Simulation summary

At the SOGGA level, tetragonal RbKCdO2 (I4mm, tetragonal) (remark: doubtful: it includes the strain energy of another functional's geometry) shows a formation energy of -1.05 eV/atom.
At the r²SCAN+rVV10+SOC level, orthorhombic Sn3PbSe2Te2 (Fmm2, orthorhombic) shows a formation energy of -0.35 eV/atom.
At the rVV10 level, a freestanding sheet of monoclinic BiTe2 (C2/m, monoclinic) (1 layer thick) shows a formation energy of 0.06 eV/atom.
At the r²SCAN+D4 level, MgIn2Ga (I-4m2) (remark: doubtful: it includes the strain energy of another functional's geometry) shows a formation energy of -0.03 eV/atom.
At the r²SCAN+D3(BJ) level, monoclinic NbTi2Te6 (C2/m, monoclinic) shows a formation energy of -0.70 eV/atom.
According to PET-MAD-S 1.6 (machine-learned potential), tetragonal SnHg3Se4 (I-42m, tetragonal) has a formation energy of -0.20 eV/atom.
At the rev-vdW-DF2 level, rhombohedral Sb2SSe2 (R-3m, rhombohedral) shows a formation energy of -0.31 eV/atom.
At the MACE-MPA-0 (machine-learned potential) level, hexagonal ScGaO3 (P6_3cm, hexagonal) shows a formation energy of -2.86 eV/atom.
According to DFT-r2SCAN, fluorite CeO2 has a formation energy of -3.72 eV/atom. When CeO2 (Fm-3m) is measured, the formation enthalpy is -1088.7 kJ/mol (cerianite, 298.15 K).
According to SCAN+rVV10, monoclinic Sr2ZnNBi (P2_1/m, monoclinic) (remark: doubtful: it includes the strain energy of another functional's geometry) has a formation energy of -0.84 eV/atom.
According to DFT-PBEsol, monoclinic LaAlTa2O8 (P2, monoclinic) has a formation energy of -3.05 eV/atom.
At the DFT (LDA) level, monoclinic RhCo (P2/m, monoclinic) (remark: doubtful: it includes the strain energy of another functional's geometry) shows a formation energy of 0.09 eV/atom.